{"compound": "amorphous SiO2 with 4.1 OH per nm²", "system": "reaction O-H* + Mo(NtBu)2(NMe2)2 → O-Mo(NtBu)2(NMe2)* + HNMe2 (Mo(NtBu)2(NMe2)2 = bis(tert-butylimido)bis(dimethylamido)molybdenum) at a full inhibitor layer of bis(dimethylamino)dimethylsilane (bound by SiMe2(NMe2)2 + H* → SiC4H12N* + C2H7N; 2.1 per nm²), 1.45 nm² cell, gas at 10 Pa", "method": "transition-state theory on HSE06-D3(BJ)//r2SCAN+rVV10", "remark": "not checked against measurements; from a constrained structure, not a true saddle; one patch of a glass that a learned potential made; the slab has a lower form; with estimated vibrations", "activation energy for reaction out of the adsorbed state from the Arrhenius equation at 250 °C [eV]": 1.00, "log10 of the surface reaction rate constant relative to the adsorbed state, k in s⁻¹, T = 250 °C": -1.8, "log10 kr (reverse reaction, kr in s⁻¹) at 250 °C": 8.4, "log10 of the reactive uptake coefficient at 250 °C": -14.3}
{"compound": "clean TiN (100) facet", "system": "reaction Ru(tmm)(CO)3 → Ru(tmm)(CO)2* + CO* (Ru(tmm)(CO)3 = tricarbonyl(trimethylenemethane)ruthenium) at a full inhibitor layer of pyridine (bound by pyridine → C5H4N* + ½ H2; 4.5 per nm²), less one molecule per cell,, supercell area 1.78 nm², p_gas = 10 Pa", "method": "transition-state theory on r2SCAN+rVV10", "remark": "not checked against measurements; with estimated vibrations", "activation energy for reaction out of the adsorbed state from the Arrhenius equation at 250 °C [eV]": 1.80, "lg(A/s⁻¹) for the forward reaction of the adsorbed reactant, T = 250 °C": 11.3, "log10 of the surface reaction rate constant relative to the adsorbed state, k in s⁻¹, T = 250 °C": -6.0, "log10 kr (reverse reaction, kr in s⁻¹) at 250 °C": 0.6, "log10(r_fwd / s⁻¹) per site at 250 °C, reverse reaction neglected": -15.9}
{"compound": "clean (110) facet of W", "system": "reaction Mo(CO)6 → Mo(CO)5* + CO* at a full inhibitor layer of octylphosphonic acid (bound by OctPO3H2 → PC8H18O3* + ½ H2; 5.4 per nm²), less one molecule per cell,, supercell area 1.48 nm², p_gas = 10 Pa", "method": "transition-state theory on rev-vdW-DF2//r2SCAN+rVV10", "remark": "not checked against measurements; from a constrained structure, not a true saddle; the inhibitors move aside, over an unknown barrier; the reference layer relaxed to a lower form; the top may be a constrained point on the way into the layer; with estimated vibrations", "activation energy for reaction out of the adsorbed state from the Arrhenius equation at 250 °C [eV]": 4.25, "log10 of the surface reaction rate constant relative to the adsorbed state, k in s⁻¹, T = 250 °C": -28.9, "log10 of the reactive uptake coefficient at 250 °C": -42.4}
{"compound": "wurtzite CoO(0001) with 5.7 bridging OH per nm² (a model of cobalt's native oxide)", "system": "reaction O-H* + HfCl4 → O-HfCl3* + HCl at a full inhibitor layer of aniline (bound by aniline + OH* → C6H6N* + H2O; 3.6 per nm²), less one molecule per cell,, 1.40 nm² cell, gas at 10 Pa", "method": "transition-state theory on optB88-vdW//r2SCAN+rVV10", "remark": "not checked against measurements; from a constrained structure, not a true saddle; the true top may be higher; this method nearly closes the oxide's gap; with estimated vibrations", "activation energy for reaction out of the adsorbed state from the Arrhenius equation at 250 °C [eV]": 0.90, "log10 of the surface reaction rate constant relative to the adsorbed state, k in s⁻¹, T = 250 °C": 4.5, "log10 of the reactive uptake coefficient at 250 °C": 0.0}
{"compound": "amorphous Al2O3 with 7.2×10¹⁴ OH/cm²", "system": "reaction [C4H10O3P]* + Mo(cht)(CO)3 → [C4H10O3P]Mo(cht)(CO)2* + CO (Mo(cht)(CO)3 = tricarbonyl(cycloheptatriene)molybdenum) at a full inhibitor layer of butylphosphonic acid (bound by BuPO3H2 + OH* → PC4H10O3* + H2O; 5.4 per nm²), supercell area 1.11 nm², p_gas = 10 Pa", "method": "transition-state theory on r2SCAN+rVV10", "remark": "not checked against measurements; a higher saddle may lie on the way; from a constrained structure, not a true saddle; one patch of a glass that a learned potential made; the reference layer relaxed to a lower form; the slab has a lower form; with estimated vibrations", "activation energy for reaction out of the adsorbed state from the Arrhenius equation at 250 °C [eV]": 2.88, "lg(A/s⁻¹) for the forward reaction of the adsorbed reactant, T = 250 °C": 11.8, "log10 of the surface reaction rate constant relative to the adsorbed state, k in s⁻¹, T = 250 °C": -15.9, "log10 kr (reverse reaction, kr in s⁻¹) at 250 °C": 9.4, "log10 of the reactive uptake coefficient at 250 °C": -27.5}
{"compound": "Si(110):H with one Si–H bond per top-layer atom", "system": "reaction Si-H* + PH3 → Si-PH2* + H2, supercell area 1.25 nm², p_gas = 10 Pa", "method": "transition-state theory on r2SCAN+rVV10", "remark": "this method missed its lab check on sticking probabilities; with estimated vibrations", "activation energy for reaction out of the adsorbed state from the Arrhenius equation at 250 °C [eV]": 2.04, "lg(A/s⁻¹) for the forward reaction of the adsorbed reactant, T = 250 °C": 10.9, "log10 of the surface reaction rate constant relative to the adsorbed state, k in s⁻¹, T = 250 °C": -8.7, "log10 kr (reverse reaction, kr in s⁻¹) at 250 °C": -6.8, "log10 of the reactive uptake coefficient at 250 °C": -21.8}
{"compound": "clean (110) facet of Mo", "system": "reaction Mo(PhEt)2 → C16H19Mo* + H* (by C-H scission; Mo(PhEt)2 = bis(ethylbenzene)molybdenum) at a full inhibitor layer of (dimethylamino)trimethylsilane (bound by SiMe3(NMe2) → SiC5H14N* + ½ H2; 2.0 per nm²), less one molecule per cell,, supercell area 1.54 nm², p_gas = 10 Pa", "method": "transition-state theory on optB88-vdW//r2SCAN+rVV10", "remark": "not checked against measurements; with estimated vibrations", "activation energy for reaction out of the adsorbed state from the Arrhenius equation at 250 °C [eV]": 0.16, "log10 of the surface reaction rate constant relative to the adsorbed state, k in s⁻¹, T = 250 °C": 11.5, "log10 kr (reverse reaction, kr in s⁻¹) at 250 °C": 9.6}
{"compound": "amorphous Si3N4 with 4.3 NH2 and 4.3 NH per nm², carrying the product of Mo(C6H6)2 → Mo(C6H6)* + C6H6", "system": "reaction Mo(C6H6)* + H2 → MoH(C6H6)* + H* (with that H on an atom that held the fragment, with further changes of bonds), supercell area 1.16 nm², p_gas = 10 Pa", "method": "transition-state theory on rev-vdW-DF2//r2SCAN+rVV10", "remark": "not checked against measurements; a lower path may exist; includes a rearrangement of the surface; its edge-sharing tetrahedra may be unusually reactive; one patch of a glass that a learned potential made; the adsorbed molecule has a nearly broken bond; the precursor's own reaction is doubtful; the slab has a lower form", "activation energy for reaction out of the adsorbed state from the Arrhenius equation at 250 °C [eV]": 1.23, "log10 of the surface reaction rate constant relative to the adsorbed state, k in s⁻¹, T = 250 °C": 1.1, "log10(r_fwd / s⁻¹) per site at 250 °C, reverse reaction neglected": -9.0}
{"compound": "amorphous HfO2 with 6.7×10¹⁴ OH/cm²", "system": "reaction O-H* + HfI4 → O-HfI3* + HI at a full inhibitor layer of acetylacetone (enol) (bound by Hacac + OH* → C5H7O2* + H2O; 3.3 per nm²), supercell area 1.19 nm², p_gas = 10 Pa", "method": "transition-state theory on HSE06-D3(BJ)//r2SCAN+rVV10", "remark": "not checked against measurements; a surface atom is drawn up, over an unknown barrier; an unconfirmed saddle; one patch of a glass that a learned potential made; with estimated vibrations", "activation energy for reaction out of the adsorbed state from the Arrhenius equation at 250 °C [eV]": 0.97, "log10 of the surface reaction rate constant relative to the adsorbed state, k in s⁻¹, T = 250 °C": 3.1, "log10 kr (reverse reaction, kr in s⁻¹) at 250 °C": 6.5, "log10 of the reactive uptake coefficient at 250 °C": -7.9}
{"compound": "amorphous Ta2O5 with 4.7×10¹⁴ OH/cm²", "system": "reaction O-H* + MoO2Cl2 → O-MoO2Cl* + HCl at a full inhibitor layer of (dimethylamino)trimethylsilane (bound by SiMe3(NMe2) + H* → SiC3H9* + C2H7N; 3.9 per nm²), supercell area 1.27 nm², p_gas = 10 Pa", "method": "transition-state theory on ωB97M-V//r2SCAN+rVV10", "remark": "not checked against measurements; from a constrained structure, not a true saddle; one patch of a glass that a learned potential made; the constraint may raise the top; the slab has a lower form; the true top may be higher; with estimated vibrations", "activation energy for reaction out of the adsorbed state from the Arrhenius equation at 400 °C [eV]": 2.27, "log10 of the surface reaction rate constant relative to the adsorbed state, k in s⁻¹, T = 400 °C": -6.2, "log10 of the reactive uptake coefficient at 400 °C": -20.4}
{"compound": "amorphous TiO2 with 4.1×10¹⁴ OH/cm²", "system": "reaction C4H9S* + H2O → BuSH + OH* at a full inhibitor layer of butanethiol (bound by BuSH + OH* → C4H9S* + H2O; 2.7 per nm²), supercell area 1.46 nm², p_gas = 10 Pa", "method": "transition-state theory on optB88-vdW//r2SCAN+rVV10", "remark": "r2SCAN+rVV10 missed its lab check on layers' densities and losses; one patch of a glass that a learned potential made", "activation energy for reaction out of the adsorbed state from the Arrhenius equation at 250 °C [eV]": 0.49, "log10 of the surface reaction rate constant relative to the adsorbed state, k in s⁻¹, T = 250 °C": 7.8, "log10 kr (reverse reaction, kr in s⁻¹) at 250 °C": 6.4, "activation energy from the local Arrhenius slope for gaseous product desorption at 250 °C [eV]": 1.03, "log10(k_des/s⁻¹) of the gaseous product at 250 °C": 7.3, "log10 of the reactive uptake coefficient at 250 °C": -1.8}
{"compound": "clean CoSi2(111) surface with Si-Co-Si trilayer termination", "system": "reaction HfCl4 → HfCl3* + Cl*, supercell area 1.10 nm², p_gas = 10 Pa", "method": "transition-state theory on rev-vdW-DF2//r2SCAN+rVV10", "remark": "this method missed its lab check on sticking probabilities; a higher saddle may lie on the way; an unconfirmed saddle; with estimated vibrations", "activation energy for reaction out of the adsorbed state from the Arrhenius equation at 250 °C [eV]": 0.04, "log10 of the surface reaction rate constant relative to the adsorbed state, k in s⁻¹, T = 250 °C": 12.8, "log10 kr (reverse reaction, kr in s⁻¹) at 250 °C": 11.0, "log10(r_fwd / s⁻¹) per site at 250 °C, reverse reaction neglected": 4.1}